DFT results

Crystal; Symmetry; Method; Magnetic moment [Bohr magnetons per atom]
Al5 Cu1 Nb2; P4/mmm; DFT-r2SCAN; 0.0
Cu2 Mg1 Sn1; P63/mmc; DFT-r2SCAN; 0.0